DFT results

- Lu3O3BrCl2 (Pmmn): DFT (PBE) theoretical density 6.34 g/cm³, formation energy ΔEcp relative to the most competing phases 55 meV per atom, atomisation energy per atom 5.82 eV atom⁻¹
- CeSn3 (Pm-3m): r2SCAN meta-GGA theoretical density 7.82 g/cm³, formation energy ΔEcp relative to the most competing phases -9 meV per atom, atomisation energy per atom 3.97 eV atom⁻¹, DOS(EF) 0.67 per eV per atom